Computed values

| compound | space group | case | method | average volume per atom [Å³ per atom] |
|---|---|---|---|---|
| ZrTi2N3 | I4/mmm, no. 139 | - | PET-OMAD-S (machine-learned potential) | 10 |
| ordered Ga1.5Al0.5O3 | Cm, no. 8 | +1.5% strain applied along the [001] axis | DFT-PBE | 11 |
| ordered CsI0.5Br0.5 | Fm-3m, no. 225 | biaxial ε∥ = -1.6%, (001) plane | DFT-PBEsol | 41 |
| WS3 | Pm-3m | - | GFN1-xTB (tight binding) | 25 |